{"formula": "(110) surface of molybdenum with a 2×1 superstructure of oxygen in threefold hollows at half-monolayer coverage", "case": "surface Mo atom (bonded to O and 10 Mo, and to C of the adsorbate; 0.9 Å below the adsorbate-free surface's top heavy atom) beside intact adsorbed 1,3-dimethylimidazol-2-ylidene, coverage 0.89 per nm²", "xc": "RPBE ΔSCF on r²SCAN+rVV10 geometries", "remark": "its lab check passed, but had no case like this", "Mo 3d5/2 BE (vs. EF, one-point calibration to experiment) [eV]": 228.06, "Mo 3d5/2 CLS relative to the substrate component [eV]": 0.16}